We ran r²SCAN ΔSCF on r²SCAN+rVV10 geometries on an N atom (in C8H20N2Ti; bonded to 2 C and Ti; one of 2 alike) of the adsorbed product of the step O-H* + O-Ti(NEt2)3* → (O)2Ti(NEt2)2* + HNEt2 (earlier: Ti(NEt2)4 binds at O-H and loses NEt2 as HNEt2) on surface-hydroxylated anatase TiO2(001) (4.7 OH_t/nm²) (coverage 0.78 per nm²) (remark: not checked against measurements; the real surface's full reconstruction is left out; the product may have lower forms) and found that its core-level N 1s binding-energy shift (relative to N bonded to 2 C and Ti in gaseous Ti(NEt2)4) is 0.53 eV, its initial-state part of the N 1s shift (relative to N bonded to 2 C and Ti in gaseous Ti(NEt2)4) is 1.53 eV and its final-state (screening) part of the N 1s shift (relative to N bonded to 2 C and Ti in gaseous Ti(NEt2)4) is -1.00 eV.